DFT results

transition-state theory on ωB97M-V//r2SCAN+rVV10 (no better than guessing on published processes) run on W native oxide (a-WO3 model, OH coverage 4.1 nm⁻²) versus a-SiO2 (OH coverage 4.1 nm⁻²), initial uptake of MoOF4 with no inhibitor, under 10 Pa of precursor (remark: r2SCAN+rVV10 missed its lab check on sticking probabilities; first steps on ideal surfaces, not a film's selectivity; one patch of a glass that a learned potential made; the slab has a lower form; this approach missed its lab check on selectivity; uptake on oxidised W may be too high) finished: lg of the uptake rate on surface-oxidised W relative to that on SiO2, at 250 °C = 0.2, lg of the uptake rate on surface-oxidised W relative to that on SiO2, at 400 °C = 0.6, lg of the uptake rate on surface-oxidised W relative to that on SiO2, at 550 °C = 0.7